DFT results

r²SCAN+rVV10 run on C₂H₄ adsorbate on non-crystalline SiO₂ with an areal density of 4.1 OH groups per nm², 0.69 intact molecules per nm² (remark: one small patch, and a learned potential made the glass; the surface is metastable, as it has a lower form; at best metastable, as a reacted form is lower in r2SCAN+rVV10) finished: surface deformation energy = 0.03 eV, adsorbate preparation energy = 0.00 eV, adsorbate-surface interaction energy relative to the deformed fragments = -0.44 eV, ΔEc,nl on adsorption (nonlocal dispersion term) = -0.15 eV, change in zero-point energy upon adsorption = 0.04 eV, maximum adsorbate vibrational wavenumber (harmonic approximation) = 3225 cm-1
PBEsol ΔSCF on HSE06 geometries run on a-Al₂O₃/a-In₃GaZn₂O₈ stack, Al atom (bonded to 5 O at 1.83 to 1.89 Å; 2.6 Å from the defect's centre; 4.9 Å into the amorphous Al2O3 from the interface) at interstitial H (charge +1; 4.1 Å into the amorphous Al2O3 from the interface) in a stack (remark: atoms' shifts narrowly missed their lab check; one small model of the interface; includes a wider rearrangement of the stack; the frozen core made Al's shifts 12% off in test molecules) finished: Al 2p binding energy shift relative to the average inside the defect-free amorphous Al₂O₃ = 0.56 eV, initial-state contribution to the Al 2p core-level shift relative to the mean line position inside defect-free amorphous Al₂O₃ = 0.55 eV, screening contribution to the Al 2p binding-energy shift with respect to the average inside the a-Al₂O₃ without the defect = 0.01 eV
HSE run on Si vacancy with added H near the interface of HfO2/SiO2 on Si0.75Ge0.25(001) strained to Si, depth 3.1 Å in Si₀.₇₅Ge₀.₂₅ from interface 1, upper Si₀.₇₅Ge₀.₂₅(001)/SiO₂ interface (remark: one site in one model) finished: total spin moment in charge state -3 = 0.00 μB, H–Si bond length, the shortest bond of the H atom, in charge state -3 = 1.489 angstrom, IAO charge on the hydrogen atom (q = -3) = -0.08 e
r²SCAN run on HfZrO4 [Pc], C on O's site next to Sr on Hf's site, polar orthorhombic phase, Hf and Zr in alternate (001) planes, charge +4, at a 3-fold site of O, C1 symmetry, local vibrational mode: the 2nd highest of 5 (remark: its lab check passed, but had no case like this; the structure changed as it relaxed) finished: harmonic frequency = 1451 cm-1, harmonic frequency with ¹³C substituted for ¹²C at the defect C atom = 1411 cm-1
transition-state theory on rev-vdW-DF2//r²SCAN+rVV10 run on bare C54-TiSi2(001), reaction C3H9Si* + H2 → C3H10Si + H* at a full inhibitor layer of (dimethylamino)trimethylsilane (bound by SiMe3(NMe2) → SiC3H9* + C2H6N*; 1.3 per nm²), 1.57 nm² cell, gas at 10 Pa (remark: r2SCAN+rVV10 missed its lab check on layers' densities and losses; a higher saddle may lie on the way; the slab has a lower form) finished: log10 γ (γ = reaction probability per collision) at 250 °C = -4.9
r²SCAN run on Si(001)/Si₄O₅N₂ system, Si dangling bond (backed by three Si, a model of the Pb1 centre) with added Cl near the interface, in the silicon, 1.1 Å away from interface 2 (remark: one site in one model; the site was built around H, so may be tight; a lower structure may be missing; not checked against measurements) finished: passivation energy relative to Cl₂ molecules (negative if exothermic) with the Fermi level at Si midgap = -1.40 eV, defect passivation energy with HCl as the reactant and 1/2 H₂ as the byproduct (Fermi energy at the center of the silicon bandgap, negative if exothermic) = -0.44 eV
r²SCAN run on amorphous InGaZnO_x (In/Ga/Zn molar ratio 1/4/1), O atom (bonded to 3 Ga; 1.72 Å from the defect) at interstitial H (charge -1; as a hydroxyl; nearest metals Ga at 2.4 Å, Ga at 2.4 Å, Ga at 2.4 Å, Ga at 2.5 Å and Ga at 2.8 Å) (remark: such values missed their lab check; a learned potential made the glass; it may ionize in a larger cell; metals trap two of the electrons, and in HSE06 such forms are almost never as stable as charge +1) finished: nuclear quadrupole coupling constant C_Q of ¹⁷O = 4.28 MHz, asymmetry ηQ of the quadrupole coupling tensor = 0.64
LC-ωPBE-D3(BJ)/SMD//B3LYP-D4 run on the aqueous cleavage of the Si-O bond of SiF3-OSi(OH)3 (a cluster model of SiO2) by water (helped by H2PO4⁻), 3 further explicit waters, etchant at 1 mol/L, an alternative to the lowest path found, associative path (remark: this method missed its lab check; the vibrations don't confirm a saddle) finished: ΔG‡(25 °C, largest rise from reactants or any earlier minimum) = 49.5 kJ/mol
r²SCAN run on Ta [Im-3m], under a constant hydrostatic pressure of 8 GPa, in tension along [111], other stresses relaxed, stress and strain counted from the hydrostatic state finished: stiffness of the softest long-wavelength acoustic mode at a tensile strain of 20% = 24.3 GPa
HSE run on β-Si₃N₄ [P6₃/m], B substituting for Si paired with a vacancy on the N sublattice, charge -1, spin 1/2, on the N site with 3 Si at a mean 1.73 Å, about Cs symmetry, nucleus: N with 3 Si at 1.71 to 1.81 Å, 1.81 Å from the atom with the most spin, mean of 2 alike (remark: this charge is never the stable one) finished: isotropic hyperfine parameter A_iso of ¹⁴N = 9.18 MHz, dipolar hyperfine coupling T of ¹⁴N (A∥ = A_iso + 2T) = 0.58 MHz, ¹⁴N quadrupole coupling constant e²qQ/h = -2.29 MHz, asymmetry of the EFG tensor = 0.15, site spin magnetisation (Voronoi-cell integration) = 0.013 electrons, integrated s spin density inside the atomic PAW sphere = 0.003 electrons
HSE06 (relaxed in HSE06) + transition-state theory with r²SCAN prefactors run on V_O in a-In-Ga-Zn-O (In:Ga:Zn = 5:1:3) (remark: a learned potential made the glass; not checked against measurements) finished: std. dev. over samples of the defect's diffusion activation energy, q = +2, 100–400 °C = 0.23 eV
r²SCAN-D4/SMD//B3LYP-D4 with no outer waters run on solution-phase equilibrium C₃H₃N₂⁻ + [Hg(H₂O)₆]²⁺ ⇌ [Hg(C₃H₄N₂)(OH)(H₂O)]⁺ + 4 H₂O (solvent: water), ligand, in any protonation state: pyrazole (remark: the same calculation in ωB97M-V/SMD missed its lab check; the method's mean absolute error on like measurements is 8.8 log units) finished: log10 of the complex formation constant at 25 °C = 29.2
LAK on r²SCAN geometries run on amorphous InGaZnO_x (In/Ga/Zn molar ratio 2/1/2), In atom (neighbours O at 2.16, 2.16, 2.16, 2.18, 2.27 and 2.38 Å; nearest metal Ga at 2.97 Å; 2.6 Å from the defect) at interstitial H (charge +1; as a hydroxyl; nearest metals In at 2.6 Å, In at 2.7 Å, Zn at 2.7 Å, Zn at 2.8 Å and Zn at 3.0 Å) (remark: such values missed their lab check, which had only other elements; a learned potential made the glass) finished: C_Q(¹¹⁵In) = -133 MHz, asymmetry ηQ of the quadrupole coupling tensor = 0.74
ωB97M-V//ωB97X-D3(BJ) run on vapor-phase conversion of NbCl₅ and AlH₃ into NbHCl₄ and AlH₂Cl by exchange of ligands (remark: not checked against measurements) finished: ΔH of reaction at 298 K = -69.5 kJ/mol, Gibbs free energy of reaction at 100 °C and 1 bar = -80.1 kJ/mol, Gibbs free energy of reaction at 200 °C and 1 bar = -83.1 kJ/mol, Gibbs free energy of reaction at 300 °C and 1 bar = -86.2 kJ/mol, Gibbs free energy of reaction at 400 °C and 1 bar = -89.2 kJ/mol
rev-vdW-DF2 run on CH3NHCH2 adsorbed on W(110) finished: q_ads (Bader) = -0.43 e, work function shift on adsorption at 1 adsorbate per 1.14 nm² = -0.86 eV, wavenumber of the stiffest harmonic adsorbate mode = 3324 cm-1
scalar-relativistic r²SCAN run on free pair of neutral arsenic and bismuth atoms, lowest-lying electronic state obtained finished: excitation energy from the lowest to the next electron configuration found at 0.35 Å = 0.67 eV, excitation energy from the lowest to the next electron configuration found at 0.45 Å = 0.14 eV, excitation energy from the lowest to the next electron configuration found at 0.5 Å = 0.03 eV, excitation energy from the lowest to the next electron configuration found at 0.6 Å = 0.02 eV, excitation energy from the lowest to the next electron configuration found at 0.7 Å = 0.08 eV, excitation energy from the lowest to the next electron configuration found at 0.8 Å = 0.44 eV
r²SCAN+rVV10 run on TiN(111), with a full layer of O in the places of the next N, after adsorbing 9.7 Cl per nm², reaction Cl(g) → Cl(surface), 0.93 nm² surface cell (remark: not checked against measurements; a rebuilt layer, which a real surface needn't reach) finished: mean energy change of the reaction on going from zero to this coverage = -2.88 eV
r²SCAN-D4//ωB97X-D3(BJ) run on gas-phase reaction between RhCl(CO)₂ and SiH₃ yielding Rh(CO)₂ and SiH₃Cl by abstraction (remark: the same calculation in ωB97M-V missed its lab check on transition metals' reaction enthalpies) finished: ΔH of reaction at 298 K = -46.7 kJ/mol
r²SCAN run on hydrogen interstitial in an platinum(111)/amorphous HfO₂/platinum(111) stack, at interface 1, 8.9 Å from the electrode's outer plane, in amorphous HfO₂, 9.9×10¹³ per cm² (remark: one site in one model) finished: defect-induced gain in Bader electrons of the electrode = 0.44, Bader effective charge of the H atom (negative = electrons gained) = 0.58 e, minimum bond length at the H atom (H–O bond) = 0.970 angstrom
r²SCAN+rVV10 run on a (111) superlattice of rock-salt MgO and BeO, 3 and 1 cation planes in turn, stress-free, space group C2/m (remark: not checked against measurements; the rock-salt cell is probably only metastable) finished: effective coordination number of Be = 3.4, max. Be displacement from ideal site = 1.07 angstrom, max. O displacement from ideal site = 0.49 angstrom
HISS run on O vacancy with added H and F near the a-SiO₂/a-InGaZnO₄ interface (model 2), 3.2 Å into the a-InGaZnO₄ from interface 1 (remark: one site in one model; shallow levels aren't counted) finished: stable charge q between the valence and conduction band edges of a-InGaZnO₄ = 2 e
optB86b-vdW run on an antiparallel bilayer of WS2 on MoS2 in AbA BaB stacking, sites lettered from the bottom, anions in capitals, strained to a common lattice (remark: not checked against measurements; sensitive to the choice of valence shells) finished: van der Waals gap (distance between facing atomic planes) = 3.066 angstrom
PBEsol + Boltzmann transport with a constant mean free path run on LaAuIn intermetallic [P6̄2m], DFT-r2SCAN optimised crystal structure (remark: the same calculation in r2SCAN missed its lab check; so anisotropic that a polycrystal's value can lie far from the mean) finished: ordinary Hall coefficient for B ∥ a and ωcτ ≪ 1 at 295 K (RH < 0 for electrons) = 3.92 ×10⁻¹⁰ m³/C, low-field ordinary Hall coeff. (295 K, B ∥ c, n-type negative) = 12.5 ×10⁻¹⁰ m³/C, low-field ordinary Hall constant at 295 K, averaged over field directions (positive if hole-like) = 6.77 ×10⁻¹⁰ m³/C
r²SCAN+rVV10 run on tetragonal P42/nmc ZrO₂ with Ti substituting 6.25% of the cations, polar-phase (111) in-plane lattice, ε∥ = -1%, this phase in its lowest-energy epitaxial orientation, single quasirandom Zr₃₀Ti₂O₆₄ supercell (remark: this method missed its lab check) finished: mean static dielectric constant at fixed strain = 51.6, out-of-plane static permittivity at fixed strain, fourfold axis about 55° from the film normal = 65.5, lowest eigenvalue of the clamped static dielectric tensor = 18.9, intermediate principal component of the static permittivity tensor (clamped) = 48.9, largest principal static εr at constant strain = 86.9